Simulation summary

rhombohedral In4P3Sb (R3m)
functional: GGA-PBEsol
lowest optical phonon frequency at Γ (imaginary shown as negative): 30.63 cm^-1

orthorhombic HgZnS2 (Pmc21)
functional: PET-OMat-S (machine-learned potential)
lowest optical phonon frequency at Γ (imaginary shown as negative): 25.82 cm^-1
direction-averaged lattice contribution to the thermal conductivity at 300 K: 1.721 W/mK
mean κ_lat of the monoisotopic crystal at T = 300 K: 1.741 W/mK